First-principles data

diamond cubic elemental silicon in Fd-3m, cubic, S-O pair (S_Si–O_i), charge state 0; r2SCAN (remark: such values missed their lab check; one k-point can split like atoms by about 0.3 eV; the frozen core may make Si's shifts 10 to 20% too large); initial-state ΔEB(Si 2p) w.r.t. perfect crystal (avg. of 2 atoms at r = 4.0 Å from defect center, lower-valued of 2 site types at this r) -0.21 eV; mean Si 2p BE shift vs. defect-free bulk in the initial-state approximation (2 atoms 4.0 Å from the defect centre, higher-valued of 2 groups at this distance) -0.07 eV; initial-state EB(defective) − EB(pristine) for Si 2p, averaged over 2 atoms 4.5 Å from the defect center -0.11 eV; Si 2p XPS binding energy shift from the pristine host (initial-state approximation, one atom 4.6 Å away from the defect center) -0.02 eV